SbFeO2F2 [C2/c] | LAK | largest local magnetic moment (spin contribution) 4.206 Bohr magnetons
Ba$_2$HfVO$_6$ [P4/mmm] | HSE06 | largest local magnetic moment (spin contribution) 0.985 Bohr magnetons
K$_4$CaNi$_3$F$_{12}$ [Cmmm] | PBE+U | largest local magnetic moment (spin contribution) 1.850 Bohr magnetons
CdMn$_3$Rh$_8$O$_{16}$ [P$\bar{4}$m2] | PBE+U | largest local magnetic moment (spin contribution) 4.570 Bohr magnetons